crystal & space group & system & method & remark & result \\
\hline
Si–O bond cleavage in Si(OH)F$_{2}$-OSiH$_{3}$ (a cluster model of SiO$_{2}$) by HF$_{2}$⁻ in aqueous solution & - & 2 additional explicit H₂O, etchant at 1 mol L⁻¹, associative reaction path & LC-ωPBE-D3(BJ)/SMD//B3LYP-D4 & this method missed its lab check & Gibbs energy of the reactant complex relative to the separated reactants (25 °C) 13.9 kJ/mol; Gibbs energy of the first transition state relative to the separated reactants (Si-F forms, 25 °C) 24.6 kJ/mol; Gibbs energy of the first intermediate relative to the separated reactants (adduct, 25 °C) -2.6 kJ/mol; Gibbs energy of the second transition state relative to the separated reactants (Si-F forms and 3 H transfers, 25 °C) 35.4 kJ/mol; Gibbs energy of the second intermediate relative to the separated reactants (adduct, 25 °C) -16.3 kJ/mol; Gibbs energy of the third transition state relative to the separated reactants (3 H transfers, 25 °C) 18.0 kJ/mol \\
Ir(acac)2* → Ir(CH$_{3}$C(O)CC(CH$_{3}$)O)(acac)* + H* on Ir(211) & - & acac: acetylacetonate & rev-vdW-DF2 & - & C-H distance in the transition state (breaking bond) 1.59 Å; magnitude of the transition state's imaginary frequency (rigid slab) 919 cm-1; net Bader charge on the adsorbate in the transition state -0.52 e; zero-point correction to the forward barrier -0.18 eV \\
transition state of the gas-phase oxidative addition IrCp(CO) + CH4 → IrH(CH3)Cp(CO) & - & on the triplet surface & ωB97X-D3(BJ) & - & C-H distance (breaking bond) 1.58 Å; C-H Mayer bond order (breaking bond) 0.36; Ir-C distance (forming bond) 2.22 Å; Ir-C Mayer bond order (forming bond) 0.56; Ir-H distance (forming bond) 1.60 Å; Ir-H Mayer bond order (forming bond) 0.63 \\
ZrO$_{2}$ in the polar orthorhombic Pca2_1 structure with Al replacing 6.25% and Ce replacing 3.12% of the cations, charge-balanced by vacancies on 1.56% of the O sites & - & unstressed, disorder represented by a single Zr$_{29}$Al$_{2}$CeO$_{63}$ quasirandom cell & r²SCAN & not checked against measurements & mean optical permittivity 5.00 \\
an adatom of Li on free-standing monolayer 1T-PtSe2 & - & - & HSE & such sites, shapes and spins missed their lab check & net spin moment (charge +1) 0.0 μB; distance from the Li atom to its nearest neighbour, Se (charge +1) 2.59 Å; height of the Li atom above the sheet's outer atomic plane (charge +1) 1.48 Å; Bader charge of the Li atom (charge +1) 0.91 e; net spin moment (charge 0) 1 μB; distance from the Li atom to its nearest neighbour, Se (charge 0) 2.51 Å \\
dehydrated a-SiO$_{2}$ (strained, exposed Si sites, 1.4 free OH nm⁻²) & - & C atom (in C3H8N; bonded to 3 H and C) of reacted Zr(NEtMe)4 (split into C9H24N3Zr (on O and Si) and C3H8N (on Si)), surface concentration Γ = 0.69 nm⁻² & PBEsol ΔSCF on r2SCAN+rVV10 geometries & its lab check passed, but had no case like this; one small patch, and a learned potential made the glass; the surface is metastable, as it has a lower form; other products may be lower & core-level C 1s binding energy (from the vacuum level of the adsorbate-free surface, calibrated to one measured line) 289.79 eV \\
NH$_{2}$/NH$_{3}$-terminated AlN(0001), with NH$_{2}$ on 3/4 and NH$_{3}$ on 1/4 of the topmost Al atoms & - & (benzene)(1,3-cyclohexadiene)ruthenium adsorbed, 1.00 nm² supercell & HSE06-D3(BJ)//r2SCAN+rVV10 & not checked against measurements; the polar slab has an unscreened field & molecular adsorption energy (negative if bound) -0.67 eV \\
reaction Ru(cod)* + O* → Ru(cyclo[CCH2CH2CHCHCH2CH2CH])* + OH* on Ru(0001) & - & cod: 1,5-cyclooctadiene & r2SCAN+rVV10//rev-vdW-DF2 & the same calculation in rev-vdW-DF2 missed its lab check & activation barrier from the separately adsorbed reactants 1.29 eV \\
B2 nickel monoaluminide & Pm$\bar{3}$m, #221 & Zr substituting for Al (ZrAl) & GGA-PBEsol & not checked against measurements & isotropic principal value of the elastic dipole (positive if it expands the crystal) 10.5 eV \\
clean (110) facet of Mo & - & reaction Mo(cht)(CO)3 → Mo(cht)(CO)2* + CO* (Mo(cht)(CO)3 = tricarbonyl(cycloheptatriene)molybdenum), 1.12 nm² supercell & rev-vdW-DF2//r2SCAN+rVV10 & r2SCAN+rVV10 missed its lab check on barriers; a higher saddle may lie on the way; the adsorbed molecule has a nearly broken bond & activation barrier (from the adsorbed state) 0.39 eV \\
surface reaction EtCpH(ads) → EtCp(ads) + H(ads) on Co(0001) & - & EtCpH: 1-ethylcyclopentadiene & RPBE//rev-vdW-DF2 & the reactant is unbound in this method, so this means little & activation barrier from the adsorbed reactant 0.27 eV \\
gas-phase ion-pair formation e⁻ + GeCl3(NHMe) → GeCl2(NHMe)⁺ + Cl⁻ + e⁻ & - & - & PBE0-D3(BJ)//ωB97X-D3(BJ) & not checked against measurements & thermochemical threshold energy at 0 K 7.76 eV \\